compound & space group & system & method & remark & result \\
\hline
rock-salt HfB & Fm-3m & - & DFT-PBE & - & D(E) averaged from about 0.2 eV below to about 0.2 eV above E$_F$ 0.557 states/eV per atom; ⟨v$_F$⟩ 6.739 10⁵ m/s \\
intermetallic Cu$_3$Al$_5$ & Pmm2 & - & PBE+D3(BJ) & - & D(E) averaged from about 0.2 eV below to about 0.2 eV above E$_F$ 0.334 states/eV per atom \\
intermetallic CuBi & P6$_3$/mmc & +2.4% uniaxial deformation along [1$\bar{1}$00] & DFT-PBE & - & D(E) averaged from about 0.2 eV below to about 0.2 eV above E$_F$ 0.425 states/eV per atom; ⟨v$_F$⟩ 8.376 10⁵ m/s; total energy per atom referenced to zero strain 2.194 meV atom⁻¹; σ (uniaxial, tension positive) 1.454 GPa \\
nickel selenide NiSe & Fm$\bar{3}$m & biaxially strained by +1.5% in the (001) plane, cell otherwise fixed & DFT-PBEsol & - & D(E) averaged from about 0.2 eV below to about 0.2 eV above E$_F$ 0.753 states/eV per atom; ⟨v$_F$⟩ 6.870 10⁵ m/s; total energy per atom referenced to zero strain 6.065 meV atom⁻¹; average in-plane normal stress (+ tensile, − compressive) 4.416 GPa \\
intermetallic Ta$_2$NbWMo$_2$ & Cmm2 & (100) biaxial strain, ε = -0.5% & DFT-r2SCAN & - & D(E) averaged from about 0.2 eV below to about 0.2 eV above E$_F$ 0.678 states/eV per atom; total energy per atom referenced to zero strain 1.090 meV atom⁻¹; average in-plane normal stress (+ tensile, − compressive) -2.008 GPa \\
intermetallic Ag$_5$NiSn$_2$ & Pmm2 & +2% uniaxial deformation along [100] & LAK & - & D(E) averaged from about 0.2 eV below to about 0.2 eV above E$_F$ 0.342 states/eV per atom \\
intermetallic TiTa & P4/mmm & - & DFT-PBEsol & - & D(E) averaged from about 0.2 eV below to about 0.2 eV above E$_F$ 1.602 states/eV per atom \\
Hf3Nb2C5 & R-3m & +2.4% biaxial strain in the (0001) plane & DFT (LDA) & - & D(E) averaged from about 0.2 eV below to about 0.2 eV above E$_F$ 0.272 states/eV per atom; total energy per atom referenced to zero strain 23.84 meV atom⁻¹; average in-plane normal stress (+ tensile, − compressive) 13.44 GPa \\
L11 PtCu & - & - & MS2 & - & D(E) averaged from about 0.2 eV below to about 0.2 eV above E$_F$ 0.453 states/eV per atom; ⟨v$_F$⟩ 7.087 10⁵ m/s \\
lanthanum cobalt oxide LaCoO$_3$ & Imma & (010) biaxial strain, ε = -4.5% & DFT-PBE & - & D(E) averaged from about 0.2 eV below to about 0.2 eV above E$_F$ 0.477 states/eV per atom; near-E$_F$ spin polarization -49.08 %; maximum atom-resolved spin moment 0.582 μ_B \\
calcium palladium germanide CaPd$_2$Ge$_2$ & I4/mmm & - & DFT-PBEsol & - & D(E) averaged from about 0.2 eV below to about 0.2 eV above E$_F$ 0.514 states/eV per atom; direction-averaged ω$_p$ 5.372 eV; unscreened plasma energy in the basal plane 5.213 eV; Drude ħω_p (c-axis component) 5.677 eV; directionally averaged resistivity–mean free path product 11.00 10⁻¹⁶ Ω m²; basal-plane ρλ 10.71 10⁻¹⁶ Ω m² \\
hafnium titanium molybdenum silicide Hf$_2$TiMoSi$_4$ & Pm & - & WC & - & D(E) averaged from about 0.2 eV below to about 0.2 eV above E$_F$ 0.533 states/eV per atom \\
Pd$_6$ZnBBi & P$\bar{6}$ & - & LAK & - & D(E) averaged from about 0.2 eV below to about 0.2 eV above E$_F$ 0.419 states/eV per atom \\
intermetallic Fe$_2$CoPd & P4/mmm & -2.4% uniaxial deformation along [001] & DFT-PBEsol & - & D(E) averaged from about 0.2 eV below to about 0.2 eV above E$_F$ 0.727 states/eV per atom; ⟨v$_F$⟩ 3.360 10⁵ m/s; near-E$_F$ spin polarization -60.44 %; maximum atom-resolved spin moment 2.794 μ_B \\
chromium lead phosphide Cr$_3$PbP & P$\bar{4}$2$_1$m & lattice fixed to that of Cr$_3$SnP & DFT-PBEsol & doubtful & D(E) averaged from about 0.2 eV below to about 0.2 eV above E$_F$ 0.641 states/eV per atom; near-E$_F$ spin polarization 35.32 %; maximum atom-resolved spin moment 2.212 μ_B \\
indium nickel bismuth antimonide InNi$_2$BiSb$_2$ & R3m & lattice fixed to that of InAu$_2$BiSb$_2$ & DFT-PBE & doubtful & D(E) averaged from about 0.2 eV below to about 0.2 eV above E$_F$ 0.575 states/eV per atom \\